{"compound": "amorphous InGaZnO4", "system": "Zn atom (bonded to 4 O; 2.01 Å from the defect) at an O vacancy holding one H (charge -1; as H on metal; the missing O was bonded to 1 Ga and 3 Zn; nearest metals Zn at 1.8 Å, Zn at 1.9 Å, Zn at 2.0 Å, Ga at 3.0 Å and In at 3.3 Å)", "method": "r2SCAN", "remark": "not checked against measurements; a learned potential made the glass; it may ionize in a larger cell; metals trap two of the electrons, and in HSE06 such forms are almost never as stable as charge +1; without the cell's charged background, about 0.2 eV higher per unit of positive charge; with the core hole its sign may differ", "Zn 1s binding energy shift without final-state effects, relative to the Zn average in the defect-free film [eV]": 0.26, "Zn 1s binding energy shift in the initial-state approximation, relative to the same atom without the defect [eV]": 0.06}